Formula; Space group; System; Method; Result
HfTaS2Se2; Cm, No. 8; -; DFT-LDA; DOS within ~0.4 eV of E_F 0.382 states/eV per atom
Pd4Ag2ZnHg; Pmma, No. 51; superlattice period 2 + 2; SOGGA11; DOS within ~0.4 eV of E_F 0.295 states/eV per atom
Ba2ScBiN6; P4/mmm; 1 + 1 superlattice; MN15-L; DOS within ~0.4 eV of E_F 0.978 states/eV per atom
Ni2Pd2Au; Pmmn; 2 + 2 superlattice; HSE; "DOS within ~0.4 eV of E_F 0.325 states/eV per atom; spin polarization P close to the Fermi level -35.50 %; largest local magnetic moment (spin contribution) 1.012 μ_B"
MgFePdPt; Pmmm, No. 47; superlattice period 1 + 1; MS-PBEl; "DOS within ~0.4 eV of E_F 0.509 states/eV per atom; spin polarization P close to the Fermi level -54.59 %; largest local magnetic moment (spin contribution) 3.235 μ_B"
MnSeS; P3m1, No. 156; superlattice period 1 + 1; r2SCAN+rVV10; "DOS within ~0.4 eV of E_F 0.229 states/eV per atom; spin polarization P close to the Fermi level 74.59 %; largest local magnetic moment (spin contribution) 3.306 μ_B"
Ta5Nb5Mn2; Pmma; 2 + 2 superlattice; GGA-PBEsol; DOS within ~0.4 eV of E_F 0.997 states/eV per atom
Hf4Cr2ZnCd; Pmmm, No. 47; superlattice period 2 + 2; HSE; DOS within ~0.4 eV of E_F 0.604 states/eV per atom
IrAl2; Fm-3m, No. 225; -; GGA-PBEsol; DOS within ~0.4 eV of E_F 0.420 states/eV per atom
FeCo3Ga2; Cmmm, No. 65; -; LDA (VWN); "DOS within ~0.4 eV of E_F 0.693 states/eV per atom; spin polarization P close to the Fermi level -14.18 %; largest local magnetic moment (spin contribution) 2.734 μ_B"
NbAu4Ag; P4/mmm, No. 123; -; WC; DOS within ~0.4 eV of E_F 0.480 states/eV per atom
MnAl2Ga; P63/mmc, No. 194; -; r²SCAN; "DOS within ~0.4 eV of E_F 0.498 states/eV per atom; spin polarization P close to the Fermi level -65.79 %; largest local magnetic moment (spin contribution) 2.118 μ_B"
BaSrMgZnN; Pmmm, No. 47; superlattice period 3 + 3; EV93; DOS within ~0.4 eV of E_F 0.676 states/eV per atom
Sr4CdInSi2; Pmm2, No. 25; superlattice period 2 + 2; r²SCAN; DOS within ~0.4 eV of E_F 0.528 states/eV per atom
AgCuIn2; P-6m2, No. 187; -; SOGGA; DOS within ~0.4 eV of E_F 0.319 states/eV per atom
tantalum(IV) selenide (TaSe2); R-3m, No. 166; -; r2SCAN+rVV10; DOS within ~0.4 eV of E_F 0.468 states/eV per atom
PdAu; R-3m, No. 166; superlattice period 4 + 4; GGA-PBEsol; DOS within ~0.4 eV of E_F 0.840 states/eV per atom
PdAgAuSe; Amm2, No. 38; superlattice period 1 + 1; TPSS; DOS within ~0.4 eV of E_F 0.301 states/eV per atom
LaIrPdSb2; P4/nmm; -; LAK; DOS within ~0.4 eV of E_F 0.390 states/eV per atom
TaNbN2; Pbcm, No. 57; superlattice period 2 + 2; r2SCAN-L; DOS within ~0.4 eV of E_F 0.189 states/eV per atom
In2AsP; P4/mmm, No. 123; superlattice period 3 + 3; rSCAN; DOS within ~0.4 eV of E_F 0.454 states/eV per atom
Ti5V; P-62m, No. 189; -; DFT-LDA; DOS within ~0.4 eV of E_F 1.541 states/eV per atom
Cr2Co2SiGe; P-3m1, No. 164; superlattice period 2 + 2; GGA-PBEsol; "DOS within ~0.4 eV of E_F 1.078 states/eV per atom; spin polarization P close to the Fermi level 23.93 %; largest local magnetic moment (spin contribution) 1.757 μ_B"
HfZrTiAlN; Amm2; 1 + 1 superlattice; optB88-vdW; DOS within ~0.4 eV of E_F 0.579 states/eV per atom
L12 Ni3Ge; Pm-3m, No. 221; -; r²SCAN; DOS within ~0.4 eV of E_F 0.648 states/eV per atom
NbSeS; R-3m, No. 166; superlattice period 4 + 4; rev-vdW-DF2; DOS within ~0.4 eV of E_F 0.532 states/eV per atom
Pd5Pt5Ru2; Pmmm, No. 47; superlattice period 1 + 1; r²SCAN; DOS within ~0.4 eV of E_F 1.436 states/eV per atom
Fe2CoNi2Ir7; Cmm2, No. 35; superlattice period 2 + 2; HSE; "DOS within ~0.4 eV of E_F 0.570 states/eV per atom; spin polarization P close to the Fermi level 6.67 %; largest local magnetic moment (spin contribution) 3.472 μ_B"
Zr2PtCo3Si2Ge2; Pmm2, No. 25; superlattice period 1 + 1; DFT-LDA; DOS within ~0.4 eV of E_F 0.542 states/eV per atom
SnAu; P6/mmm, No. 191; superlattice period 3 + 3; GGA-PBEsol; DOS within ~0.4 eV of E_F 0.456 states/eV per atom
La2FeRuGe2; P-4m2, No. 115; superlattice period 1 + 1; v2-sregTM; DOS within ~0.4 eV of E_F 0.800 states/eV per atom
Ti4CrMoCo2; P4/mmm, No. 123; superlattice period 1 + 1; GGA-PBEsol; "DOS within ~0.4 eV of E_F 0.978 states/eV per atom; spin polarization P close to the Fermi level -1.18 %; largest local magnetic moment (spin contribution) 0.256 μ_B"